DFT results

[r2SCAN+U] triclinic BeCr12GeO21 (P-1, triclinic): formation energy = -2.31 eV/atom
[r²SCAN] triclinic Mn5Ge3N8 (P1, triclinic): formation energy = -0.38 eV/atom
[r²SCAN] trigonal aluminum rubidium sulfate (RbAl(SO4)2) (P-3m1, trigonal): formation energy = -2.03 eV/atom
[PBE0] rhombohedral BaWO3(TeO3) (R3, rhombohedral): formation energy = -1.95 eV/atom
[HSE06+D3] orthorhombic antimony selenide bromide (SbSeBr) (Pnma, orthorhombic): formation energy = -0.46 eV/atom
[HSE06] Li2ZnSiS4 (I-4): formation energy = -1.14 eV/atom
[r2SCAN+U+rVV10] Rb2CoI4 (P21/m): formation energy = -1.13 eV/atom
[r²SCAN] pyrite-type zinc diselenide: formation energy = -0.43 eV/atom
[PBE] hexagonal CaCuBi (P6_3mc, hexagonal): formation energy = -0.49 eV/atom
[r2SCAN+U+rVV10] orthorhombic Mn11ZrSi16O48 (C222, orthorhombic): formation energy = -2.75 eV/atom
[r²SCAN] RbCo2As2 (I4/mmm): formation energy = -0.36 eV/atom
[r²SCAN] monoclinic Li4CuTeO6 (C2/m, monoclinic): formation energy = -1.72 eV/atom
[r²SCAN] tetragonal CuGaSi2P4 (I-42m, tetragonal): formation energy = -0.33 eV/atom
[r2SCAN+rVV10] rhombohedral PbMgF6 (R-3, rhombohedral): formation energy = -2.79 eV/atom
[HSE06] scheelite-type hafnium(IV) silicate: formation energy = -3.23 eV/atom [observed: HfSiO4 (hafnon (zircon structure), I41/amd): formation enthalpy -2050.6 kJ/mol (298 K, drop solution calorimetry)]
[PBE] rock-salt thulium monosulphide: formation energy = -1.94 eV/atom